| compound | case | functional | remark | net Hf growth per cycle (100 °C) [atoms/nm²] | net Si growth per cycle (100 °C) [atoms/nm²] | net Hf growth per cycle (200 °C) [atoms/nm²] | net Si growth per cycle (200 °C) [atoms/nm²] | net Hf growth per cycle (300 °C) [atoms/nm²] | net Si growth per cycle (300 °C) [atoms/nm²] |
|---|---|---|---|---|---|---|---|---|---|
| thermal ALD of HfSi on Si-terminated HfSi(210) (axes b < c < a) from HfCpCl3, then SiCl4, then H2 | doses: 10 Pa for 2 s then 100 Pa for 10 s then 100 Pa for 10 s, with 5 s purges | a mean-field microkinetic model on RPBE//rev-vdW-DF2 (worse than guessing on published processes) | this model missed its lab check; the model has no sink for the precursor's carbon, so any that stays limits growth; some by-products' volatility is assumed; no growth of HfSi; that may be false, as this functional puts deposition too far uphill | 0.00 | 0.00 | 0.00 | 0.00 | 0.00 | 0.00 |